Calculated properties

crystal	system	functional	remark	switching barrier [meV per formula unit]
wurtzite-type AlN with lanthanum substituted on 8.33% of the cation sites	(0001) film, biaxial strain ε = +2%, one Al<sub>44</sub>La<sub>4</sub>N<sub>48</sub> quasirandom cell, lowest-lying unconstrained +P to −P path found, 48 f.u.	LDA	not checked against measurements	60.8